Computed values

formula	space group	system	method	remark	energy relative to the Cm order [meV/atom]
CrMoN$_2$	Pmma, #51	-	DFT-r2SCAN	doubtful: it includes the strain energy of another functional's geometry	29.35
InGa$_3$AlN$_5$	P1, #1	ordered P1 structure with 60% unlike-atom pairs	DFT (LDA)	doubtful: it includes the strain energy of another functional's geometry	11.80
GaAl$_2$P$_3$	Cmc2$_1$, #36	ordered Cmc21 structure with 56% unlike-atom pairs	GFN1-xTB (tight binding)	-	-4.842
SnGeSb$_2$Te$_5$	P1, #1	ordered P1 structure with 56% unlike-atom pairs	DFT-PBEsol	-	-1.469